{"formula": "EuBrI", "sg": "Pnma", "case": "Cl substituting for Br, 1 in 8", "xc": "DFT (r2SCAN)", "net μ_spin per cell [μB]": 56, "largest local spin magnetic moment μ_spin [μB]": 6.969}